Simulation summary

Formula & Space group & System & Functional & Remark & Result \\
\hline
1T-TaSe2 & - & under -2.25% of biaxial strain in the (0001) plane & DFT (LDA) & - & D(E) averaged from about 0.4 eV below to about 0.4 eV above E_F 0.442 states/eV per atom \\
Ag3Sb & Pmm2 & neutral Ag vacancy (site 3 of 3), 32-atom cell & DFT (PBE) & - & D(E) averaged from about 0.4 eV below to about 0.4 eV above E_F 0.323 states/eV per atom \\
NaMnP & P4/nmm & S on the P site (S_P), 25% S & DFT (PBE) & - & D(E) averaged from about 0.4 eV below to about 0.4 eV above E_F 0.588 states/eV per atom; spin polarization near E_F -6.78 %; total magnetization of the cell 6.468 μ_B; largest on-site spin moment 1.681 μ_B \\
Ti6BSi2 & P-62m & neutral missing Ti atom (v_Ti) (14-fold site), 27-atom cell & DFT (PBE) & - & D(E) averaged from about 0.4 eV below to about 0.4 eV above E_F 0.902 states/eV per atom \\
HfTaTe4 & P-3m1 & neutral Hf vacancy, 24-atom cell & PBE+D3(BJ) & - & D(E) averaged from about 0.4 eV below to about 0.4 eV above E_F 0.611 states/eV per atom \\
WSiC2 & R3m & Ga substituting for Si, 1 in 7 & DFT (PBEsol) & - & D(E) averaged from about 0.4 eV below to about 0.4 eV above E_F 0.373 states/eV per atom \\
Hf2ZrCN2 & P3m1 & Mo on the Hf site (Mo_Hf) (next to 3 C and 3 N), 1 in 8 & DFT (r2SCAN) & - & D(E) averaged from about 0.4 eV below to about 0.4 eV above E_F 0.268 states/eV per atom \\
Ru3IrNi2Al6 & P4mm & - & rSCAN & doubtful: the average over energy may be far from the value at the Fermi level itself, and can even change the other way & D(E) averaged from about 0.4 eV below to about 0.4 eV above E_F 0.350 states/eV per atom \\
TaNbRu5Co & Immm & Zr on the Nb site (Zr_Nb), 1 in 4 & DFT (PBE) & - & D(E) averaged from about 0.4 eV below to about 0.4 eV above E_F 1.152 states/eV per atom \\
NbW2MoS8 & Pmm2 & - & DFT (r2SCAN) & - & D(E) averaged from about 0.4 eV below to about 0.4 eV above E_F 0.213 states/eV per atom \\
InBAl2Sb4 & Pmm2 & - & DFT (LDA) & - & D(E) averaged from about 0.4 eV below to about 0.4 eV above E_F 0.059 states/eV per atom \\
Hf3Si3P8 & Imm2 & - & DFT (PBEsol) & - & D(E) averaged from about 0.4 eV below to about 0.4 eV above E_F 0.333 states/eV per atom \\
PtNiSi & Imm2 & Pd on the Ni site (Pd_Ni), under +3% of biaxial strain in the (110) plane, 1 in 8 & DFT (PBEsol) & - & D(E) averaged from about 0.4 eV below to about 0.4 eV above E_F 0.423 states/eV per atom \\
NbMoS2Se2 & P-6m2 & neutral Se on the Mo site (Se_Mo), 24-atom cell & r²SCAN+rVV10 & - & D(E) averaged from about 0.4 eV below to about 0.4 eV above E_F 0.537 states/eV per atom \\
Ti4AlSi4Ge3 & C2 & - & DFT (PBE) & - & D(E) averaged from about 0.4 eV below to about 0.4 eV above E_F 0.452 states/eV per atom; mixing enthalpy with respect to Fdd2 TiSiGe and Fdd2 TiAlSi -11.65 meV per atom \\
ZrTiSi2 & Pmn21 & Ge substituting for Si (next to 2 Si, 4 Ti and 3 Zr), 25% Ge & DFT (LDA) & - & D(E) averaged from about 0.4 eV below to about 0.4 eV above E_F 0.353 states/eV per atom \\